DFT results

Pt segregated at the Σ5 (210)[001] symmetric tilt grain boundary in fcc Rh, solute swapped for a Rh atom 3.7 Å from the plane of the boundary, one per 0.81 nm² of boundary area
functional: r²SCAN
remark: this method missed its lab check
segregation energy relative to a substitutional site in bulk Rh (negative = favorable segregation): 0.00 eV